Calculated properties

DFT-HSE06 run on interstitial Ga near the interface of amorphous SiO2 on amorphous InGaZnO4 (model 2), 0.5 Å into the amorphous InGaZnO4 from interface 2, bonded to 5 O at charge +3, bonded to 1 In + 3 O at charge +1 (remark: one site in one model; shallow levels aren't counted; includes a wider rearrangement of the stack; the defect moves or rebonds away from this site; its depth differs with its charge) finished: charge state stable throughout the band gap of amorphous InGaZnO4 = 3 e